[DFT (r2SCAN)] Pb2InNbO6 (R3): magnetization M = 0.00 μB/atom
[DFT (r2SCAN)] KFe2As2 (I4/mmm): mass density = 4.61 g/cc, ΔE vs. competing phases = -50 meV per atom, cohesive energy of the solid = 3.55 eV atom⁻¹, electronic DOS g(EF) = 0.39 per eV per atom